Calculated properties

With DFT (PBEsol), we obtain for a (100) thin film of hafnia (about 7 Å thick, with Se for the outermost O) a mean nearest-neighbour (NN) spacing of 2.168 Å, a thickness d from the bottommost to the topmost atom of 7.761 Å and a first-neighbor distance from a substitutional site to the film's host atoms of 2.651 Å.

Calculations on a Hg_Al center in In2AlAs3 (indium aluminum arsenide) in #8 (1 in 5) with DFT (r2SCAN) (remark: doubtful) yield an energy of substitution of 2.05 eV.

Calculations on the (11-20) facet of Hf2C (hafnium carbide) in #166 (8.1 Å film) with mBEEF yield an electron work function of 3.26 eV.

With WC, we obtain for manganese aluminum in #221 a density of states within about 0.4 eV of the Fermi energy of 1.041 states/eV per atom and a spin polarisation near the Fermi level of -34.81 %.

Calculations on O8P2RuSr in #12 with DFT-LDA yield a maximum site-projected spin moment of 1.313 Bohr magnetons.

Calculations on FrCoBr3 (francium cobalt bromide) in #194 with DFT (r2SCAN) yield a lattice parameter a of 7.712 Å and a c of 6.301 Å.

With hybrid DFT (HSE06), we obtain for a neutral Ni_Ir center in intermetallic YScIrNi in #216 (32-atom cell, from the pure elements) (remark: doubtful: it includes the strain energy of another functional's geometry) a defect formation enthalpy ΔH_f of 1.47 eV.

Calculations on the (110) facet of intermetallic FeCoNi4 in #25 (6.0 Å film) with hybrid DFT (HSE06) yield a magnetic moment per atom of 1.41 μ_B/atom.

Calculations on KLi2Sb (potassium lithium antimonide) in #59 with DFT (PBEsol) yield a bulk modulus K of 18 GPa.

Calculations on the (100) surface of Hf4NbC5 in I4/m (14.5 Å film) with DFT (r2SCAN) yield a mean nearest-neighbour (NN) spacing of 2.215 Å, a separation of the film's two opposite outermost atomic planes of 13.84 Å and a minimum atomic pair distance r_min of 2.064 Å.

Calculations on a neutral V_Ir center in intermetallic Ir4Co in #12 (30-atom cell) with DFT (PBEsol) (remark: doubtful: it relaxed to a cell whose proportions differ from the given one's by over 8%) yield a density of states within about 0.4 eV of the Fermi energy of 1.179 states/eV per atom, a spin polarisation near the Fermi level of -1.48 %, a total spin magnetic moment of the cell of 5.222 Bohr magnetons and a maximum site-projected spin moment of 1.076 Bohr magnetons.

Calculations on a neutral Se vacancy in TiSn3S6Se2 in P-3m1 (36-atom cell, from the pure elements) with rVV10 yield a defect formation enthalpy ΔH_f of 0.86 eV.

Calculations on Hf2S5TeZr in #1 with rev-vdW-DF2 yield an average volume per atom of 24.0 Å³/atom.

With hybrid DFT (HSE06), we obtain for Si substituting for P (site 1 of 5) in Ta3Nb5P8 in P1 (1 in 16) a computed gap between the highest occupied and lowest unoccupied levels of 0.000 eV.

Calculations on a neutral V_Sn center (site 2 of 2) in Zr2TiSn2Se10 (zirconium titanium tin selenide) in #156 (45-atom cell, from the pure elements) with rVV10 yield a defect formation enthalpy ΔH_f of 2.17 eV.

With MS-B86bl, we obtain for a Br_Cl center (1-fold site) in Cl2PtTe in #11 (1 in 16) a computed widest band gap in the vicinity of the Fermi level of 1.506 eV and a computed gap between the highest occupied and lowest unoccupied levels of 1.506 eV.

With r²SCAN+SOC, we obtain for the (110) facet of intermetallic PtCu2Al in #216 (4.2 Å film) (remark: doubtful) a density of states within about 0.2 eV of the Fermi energy of 0.389 states/eV per atom.

With hybrid DFT (HSE06), we obtain for an Os_Ru center in Ca2Ru2O7 (calcium ruthenium oxide) in #227 (1 in 8) a maximum site-projected spin moment of 1.769 Bohr magnetons.

With DFT (r2SCAN), we obtain for a neutral V_Pd center (14-fold site) in intermetallic Sc2Pd3Sn2 in #160 (28-atom cell) a density of states within about 0.4 eV of the Fermi energy of 0.554 states/eV per atom.

Calculations on a P_Sb center in As5Ga3In3Sb in #25 (1 in 4) with PET-OMat-S (machine-learned potential) yield an energy of substitution of -0.47 eV.

Calculations on intermetallic NiAg2Ir4 in #8 with MACE-MPA-0 (machine-learned potential) yield an enthalpy of formation of 0.39 eV per atom.

Calculations on the (010) facet of MgPb2SnSe4 (magnesium lead tin selenide) in #12 (10.4 Å film) with DFT (r2SCAN) yield an E_vac − E_VBM of 4.52 eV.

Calculations on a neutral Ni vacancy (site 2 of 4) in RhCo2Ni9 in P4/mmm (48-atom cell) with DFT (r2SCAN) yield a density of states within about 0.4 eV of the Fermi energy of 1.073 states/eV per atom, a spin polarisation near the Fermi level of -70.48 %, a total spin magnetic moment of the cell of 46.28 Bohr magnetons and a maximum site-projected spin moment of 2.088 Bohr magnetons.

With DFT (r2SCAN), we obtain for the (100) facet of Ca2PtO4 (calcium platinum oxide) in #55 (14.3 Å film) a surface energy σ of 2.02 J/m^2.

Calculations on a Sc_Zr center in intermetallic ZrRhGa in #189 (11.1% Sc) with hybrid DFT (HSE06) (remark: doubtful: the cells may differ in a second way, such as a distortion that only some of them made, so their differences needn't come from the stated change) yield a density of states within about 0.4 eV of the Fermi energy of 0.437 states/eV per atom.

With N12, we obtain for a neutral V_Au center (next to 10 Au and 2 Cu) in intermetallic Au5Cu in #189 (36-atom cell, Cu-rich) (remark: doubtful: it includes the strain energy of another functional's geometry) a defect formation enthalpy ΔH_f of 0.89 eV.

With DFT (PBEsol), we obtain for Mn3CuIn4 in I4/mmm (remark: not the ground state) a magnetic moment per atom of 1.11 μ_B/atom.

With DFT (PBEsol), we obtain for a Sn_Al center in intermetallic MnFe2Al in #139 (1 in 8) (remark: doubtful: the moment doesn't fit the electron count, so bands are partly filled on this k-mesh) a total spin magnetic moment of the cell of 0.595 Bohr magnetons and a maximum site-projected spin moment of 2.323 Bohr magnetons.

Calculations on Sc2LiAlGa in Pmc21 with r²SCAN+rVV10 yield a density of states within about 0.4 eV of the Fermi energy of 0.679 states/eV per atom and a ΔH_mix relative to Sc2LiGa2 (P4/mbm) and Sc2LiAl2 (P4/mbm) of -0.213 meV atom⁻¹.

With DFT (r2SCAN), we obtain for a Pb_In center (site 3 of 3) in ScIn3Al4N8 (scandium indium aluminum nitride) in #156 (1 in 9) an energy of substitution of 2.54 eV.

With PET-OMAD-S (machine-learned potential), we obtain for the (001) surface of Sc2N in I41/amd (11.8 Å film) a surface energy σ of 1.19 J/m^2.

With DFT (PBEsol), we obtain for a neutral La_Al center in intermetallic La2Cu3Al in #194 (36-atom cell) a density of states within about 0.4 eV of the Fermi energy of 0.648 states/eV per atom.